DFT results

Task: estimate the TASK on r2SCAN+rVV10 geometries result for 2H-MoS2 (P63/mmc) with Nb on 12.5% of the Mo sites (2.3×10²¹ cm⁻³) (bulk layered crystal, periodic array of neutral dopants, at the undoped r2SCAN+rVV10 lattice, no spin-orbit coupling) (remark: not checked against measurements).
Answer: energy of the conduction valley at K relative to the valley between Γ and K (undoped host) -0.072 eV